1. 4H-carborundum [#186], rhodium interstitial defect (Rh_{i}), spin-polarized, total moment 0 μB at charge state +3 and 1 μB at charge state +2: HSE06 hybrid DFT (remark: such values missed their lab check) relaxation energy (charge +3, from the geometry of charge +2) 0.44 eV, Huang Rhys factor (charge +3, from the geometry of charge +2) 6.8, effective phonon energy (charge +3, along the +3/+2 configuration coordinate) 58 meV, relaxation energy (charge +2, from the geometry of charge +3) 0.40 eV, Huang Rhys factor (charge +2, from the geometry of charge +3) 6.5, effective phonon energy (charge +2, along the +3/+2 configuration coordinate) 54 meV
2. hydrogen substituting for oxygen (H_O) in amorphous InGaZnO4 generated with a cooling rate of 270 K/ps, averaged over sites: DD-PBE0 (remark: a learned potential made the glass; not checked against measurements) reaction energy per H of filling the vacancy from H2 gas (negative if favourable) (charge 0 when empty and +1 when filled, Fermi level at the conduction band minimum) -0.02 eV, reaction energy per H of filling the vacancy from H2 gas (negative if favourable) (charge +2 when empty and +1 when filled, Fermi level at the conduction band minimum) -1.03 eV
3. WSi2 [I4/mmm], C11b structure, in compression along [001], other stresses relaxed: r2SCAN meta-GGA (remark: past the first instability in r2SCAN) true compressive stress (at 18% compressive strain) 170.2 GPa, true compressive stress (at 20% compressive strain) 202.9 GPa, true compressive stress (at 22% compressive strain) 243.9 GPa, true compressive stress (at 24% compressive strain) 291.3 GPa, true compressive stress (at 26% compressive strain) 344.6 GPa, true compressive stress (at 28% compressive strain) 402.9 GPa
4. slab model of the orthorhombic Pca21 HfO2 (110) surface (free-standing, 3 cation layers), bulk polarization along c, pristine surfaces: r2SCAN+rVV10 (remark: not checked against measurements; it may have no barrier to the lower form; only metastable) mean bond length of O bound to 2 cations (at the surface) 2.01 Å, mean Bader charge of O bound to 2 cations (at the surface) -1.27 e, mean bond length of O bound to 3 cations (at the surface) 2.13 Å, mean Bader charge of O bound to 3 cations (at the surface) -1.32 e
5. regular O site near the interface between amorphous InGaZnO4 and amorphous SiO2 on top of it, model 2, 6.6 Å into the amorphous InGaZnO4 from interface 1, total charge +1, reaction: O-H → H on another O, sought towards the channel's middle: r2SCAN + transition-state theory with a kT/h prefactor (remark: one path at one site in one model; not checked against measurements) log10 of the zero-point-corrected forward rate per second (at 125 °C) 9.9, log10 of the zero-point-corrected forward rate per second (at 400 °C) 11.4, log10 of the zero-point-corrected reverse rate per second (at 125 °C) -12.8, log10 of the zero-point-corrected reverse rate per second (at 400 °C) -2.1
6. 180° ferroelectric domain wall parallel to (110) in the polar orthorhombic (Pca2_1) phase of Hf0.5Zr0.5O2, a twin that exchanges a and b, by the operation (b,-a,-c), cations ordered in planes that alternate along c: r2SCAN+rVV10 (remark: not checked against measurements; the cell's two walls differ) wall energy 539.8 mJ/m², barrier for the whole wall to move one step (with oxygen staying in its cation tetrahedron) 92.3 mJ/m², field that removes the barrier for the whole wall to move at 0 K (with oxygen staying in its cation tetrahedron) 8.3 MV/cm
7. reaction Ir(chd)* → Ir* + chd* on Ir(211), chd: 1,3-cyclohexadiene: rev-vdW-DF2 (remark: the barrier may be far too high, as the path may not begin at the reactant's lowest pose; DFT didn't follow the whole path) Ir-C distance in the transition state (breaking bond) 2.13 Å, magnitude of the transition state's imaginary frequency (rigid slab) 51 cm-1, net Bader charge on the adsorbate in the transition state 0.19 e, zero-point correction to the forward barrier 0.02 eV
8. the gas-phase silylation NbF5 + SiH2Cl2 → Nb(SiHCl2)F4 + HF: r2SCAN-D4//ωB97X-D3(BJ) (remark: not checked against measurements; the saddle lies below the separated products) activation enthalpy at 298 K (from separated reactants, singlet path) 150.0 kJ/mol
9. H2O* + O* → 2 OH* on the Si-terminated NbSi2(10-12) surface: RPBE//rev-vdW-DF2 (remark: the surface itself rearranges) activation barrier from the separately adsorbed reactants 0.21 eV
10. HCl + Zr(OH)3(OZrF3) → ZrF3Cl + Zr(OH)4 (in water), solutes in molecular (undissociated) form, 1 M in pure water, implicit solvation only: LC-ωPBE-D3(BJ)/SMD//B3LYP-D4 (remark: checked against only a few measurements) Gibbs energy of reaction at 25 °C -0.1 kJ/mol
11. amorphous In-Ga-Zn oxide (In:Ga:Zn = 2:3:1), O atom (bonded to 2 Ga and 1 Zn at 1.84 to 1.92 Å), defect-free, quenched sample 2: r2SCAN meta-GGA (remark: such values missed their lab check; a learned potential made the glass) quadrupole coupling C_Q of ¹⁷O 5.08 MHz, field-gradient asymmetry η 0.84
12. nitrogen impurity at the CSL Σ3 (112)[1-10] symmetric tilt boundary in face-centred cubic rhodium, solute coverage of one atom per 0.71 nm²: r2SCAN meta-GGA (remark: only its sign was checked against measurements) Rice-Wang change in the work of separation per solute atom (negative if embrittling) (solute left where the cleavage finds it) -1.02 eV, change in the work of separation per area (solute left where the cleavage finds it) -0.23 J/m²
13. a shorted capacitor of polar (Pca21) Hf0.5Zr0.5O2 (111) between Ru(0001) electrodes, 6 cation planes thick, ordered alloy, hcp Ru strained to fit the film, abrupt single-domain model, polarization counted from cubic fluorite, with 1/2 H added for each outermost cation at its top interface, polarized away from the top interface: RPBE on r2SCAN+rVV10 geometries (remark: not checked against measurements) shift of the top interface's electron barrier from the stoichiometric interface's 0.06 eV
14. an O vacancy in amorphous Ga-Zn oxide (Ga:Zn = 5:1): HISS (remark: a learned potential made the glass; not checked against measurements) standard deviation over sites of the transition level (+2/0) 0.34 eV, standard deviation over sites of the transition level (+2/0, after any downhill hop at each charge) 0.32 eV, standard deviation over sites of the transition level (+2/0, with both charges kept at one site) 0.33 eV
15. the CsCl-type RuAl(110) / Si-terminated fluorite CoSi2(111) junction, listed from the bottom up, strained by up to 2.1%, each crystal's close-packed rows turned from the last one's by 9°: LAK + Landauer transport (remark: the same calculation in r2SCAN missed its lab check on sharp joins of pure metals; an idealized interface) specific resistance 1.89 fΩ m², mean electron reflection probability (incident from the lower RuAl) 74.5 %, mean electron reflection probability (incident from the upper CoSi2) 56.8 %, Landauer conductance per area 0.3483 ×10¹⁵ S/m²
16. Al_Se defect in a free-standing 2H-WSe2 monolayer: r2SCAN+rVV10 (remark: such values missed their lab check) transition level above valence band (+1/0) -0.20 eV, transition level below conduction band (+1/0) 1.90 eV, transition level relative to the vacuum level (+1/0) -5.54 eV, transition level above valence band (0/-1) 0.95 eV, transition level below conduction band (0/-1) 0.75 eV, transition level relative to the vacuum level (0/-1) -4.39 eV
17. the gas-phase dissociation HfF(NMe2)⁺ → HfF⁺ + NMe2: ωB97M-V//ωB97X-D3(BJ) (remark: not checked against measurements; spin-contaminated) dissociation energy at 0 K 4.38 eV
18. Ge dangling bond back-bonded to three Ge atoms near the Al2O3/Ge(001) interface, 0.6 Å into the Ge from interface 2, the lower (001) face of Ge against Al2O3, total charge 0, reaction: Ge• + H2 → Ge-H + H: RPBE + transition-state theory with a kT/h prefactor (remark: one path at one site in one model; the released atom ends up bonded, not free; an end point may not be fully relaxed; not checked against measurements) log10 of the zero-point-corrected forward rate per second (at 125 °C) -5.1, log10 of the zero-point-corrected forward rate per second (at 400 °C) 2.5
19. Al-doped ferroelectric HfO2 (Pca21, 6.25% cation substitution, 1.56% of O sites vacant for charge compensation) with dopants filling adjacent (001) cation planes one after another, uniform switching with interconversion of polar and spacer layers, Hf30Al2O63 supercell, no external stress: r2SCAN+rVV10 mean travel of the anions relative to the cations 0.511 Å, effective charge of an anion over its travel -1.93 e
20. gas-phase dissociative electron attachment e⁻ + MoCpMe → MoCp + CH3⁻: B2GP-PLYP-D3(BJ)//ωB97X-D3(BJ) (remark: not checked against measurements) thermochemical threshold energy at 0 K 3.21 eV
21. hydroxylated β-Ga2O3(010), with 5.8 terminal OH and 5.8 bridging OH per nm², after replacing 8.7 OH per nm² by Cl, 1.37 nm² cell: r2SCAN+rVV10 (remark: a rebuilt layer, which a real surface needn't reach) highest occupied level of the slab's upper half (relative to vacuum) -8.20 eV, lowest unoccupied level of the slab's upper half (relative to vacuum) -5.05 eV
22. Nb⁺ production in the gas phase through e⁻ + NbO → Nb⁺ + O + 2e⁻: ωB97M-V//ωB97X-D3(BJ) (remark: not checked against measurements; unsure, as CCSD(T) disagrees; an atom's spin-orbit lowering may be too small) thermochemical threshold energy at 0 K 13.96 eV
23. gas-phase DEA reaction AlF2I + e⁻ → AlF2 + I⁻: r2SCAN-D4//ωB97X-D3(BJ) (remark: not checked against measurements) thermochemical threshold energy at 0 K 0.40 eV
24. short-circuited Pt/BaTiO3/Pt heterostructure (tetragonal P4mm film, all layers (001)-oriented), 21 cation planes thick, ending in BaO, fcc Pt strained to fit the film, abrupt single-domain model, planes counted from the interface that the polarization points away from: r2SCAN+rVV10 (remark: not checked against measurements) out-of-plane polar cation-anion offset in cation plane 19 0.15 Å, out-of-plane polar cation-anion offset in cation plane 20 0.15 Å, out-of-plane polar cation-anion offset in cation plane 21 0.17 Å
25. clean Mo(110) surface, reaction Mo(CO)6 → Mo(CO)5* + CO*, at a gas pressure of 10 Pa, in a 1.12 nm² simulation cell: transition-state theory on r2SCAN+rVV10 (remark: this method missed its lab check on sticking probabilities; a higher saddle may lie on the way) log10 of the reverse rate constant in s⁻¹ (250 °C) 6.0, log10 of the reaction probability per collision (250 °C) 0.0
26. reaction MoF* + H* → Mo* + HF* on Si-terminated hexagonal MoSi2(10-11): RPBE//rev-vdW-DF2 (remark: this method puts whole depositions too far uphill) reaction energy (each species adsorbed separately) 1.98 eV
27. 4-layer stack of InSe in AbbA CaaC BccB CbbC stacking, stacking sequence read from the bottom up, capital letters denote anions: optB86b-vdW (remark: not checked against measurements) valence band maximum relative to the vacuum above -5.607 eV, conduction band minimum relative to the vacuum above -4.924 eV
28. bixbyite diindium trioxide, nitrogen interstitial defect (N_{i}), charge 0, spin 1/2, about C1 symmetry, nucleus: In with 5 O at 2.12 to 2.24 Å and 1 N at 2.16 Å, 2.16 Å from the atom with the most spin: HSE06 hybrid DFT quadrupole coupling eQVzz/h of ¹¹⁵In -203 MHz, field-gradient asymmetry η 0.79, net spin on the atom (in its Voronoi cell) 0.005 electrons, net s spin on the atom (in its PAW sphere) -0.002 electrons, net p spin on the atom (in its PAW sphere) 0.002 electrons, net d spin on the atom (in its PAW sphere) 0.003 electrons
29. *CH3NHC → *CH2NHC + *H over Ru(10-11): rev-vdW-DF2 (remark: this method missed its lab check) activation barrier from the adsorbed reactant 0.79 eV
30. amorphous In-Ga-Zn oxide (In:Ga:Zn = 1:3:6), O atom (neighbours Ga at 1.80 Å (which has 3 O), Ga at 1.89 Å (4 O), Zn at 2.13 Å (4 O); 2.6 Å from the defect) at an O vacancy (charge +1; the missing O was bonded to 1 Ga and 3 Zn; nearest metals Ga at 1.8 Å, Zn at 1.9 Å, Zn at 2.1 Å, Zn at 2.6 Å and Ga at 3.1 Å): LAK on r2SCAN geometries (remark: not checked against measurements; a learned potential made the glass; this form is never the stable one in HSE06) isotropic ¹⁷O hyperfine coupling -98.0 MHz, principal ¹⁷O hyperfine value (smallest in size) -83.0 MHz, principal ¹⁷O hyperfine value (middle in size) -83.0 MHz, principal ¹⁷O hyperfine value (largest in size) -128 MHz
31. CoSi2 [Fm-3m], slip by 1/2[1-10] on (110), between atomic planes 1.88 Å apart: LDA on r2SCAN geometries (remark: not checked against measurements) unstable stacking fault energy (relaxed only along the normal) 1940 mJ/m²
32. interstitial H in amorphous In-Ga-Zn oxide (In:Ga:Zn = 5:1:6), 162-atom sample no. 2, Fermi level at the conduction band minimum, against ½H2: HSE06 hybrid DFT (remark: a learned potential made the glass; not checked against measurements; includes a lasting rearrangement of the glass) formation energy at the most stable site (charge -1, as a hydroxyl beside two trapped electrons) 0.13 eV